At the PET-OMat-S (machine-learned potential) level, HfMoN2 [No. 156] shows a volume per atom of 11 Å³ per atom.
Experiment gives unstrained TiS (NiAs type, P63/mmc) a = 3.3, c = 6.44 Å (low-temperature form). Experiment gives unstrained TiS (hexagonal, P63/mmc) a density of 4.46 g/cm³ (theoretical density). According to DFT-PBEsol, NiAs-type TiS (uniaxial strain ∥ [0001]: +1.6%) has a lattice constant a of 3.192 Å, a unit cell dimension c of 6.518 Å, a density ρ of 4.616 g/cm^3, an average nearest-neighbour interatomic distance of 2.460 Å, a shortest S–X distance (X in the first shell) of 2.460 Å and a first-shell S bond distance (max.) of 2.460 Å.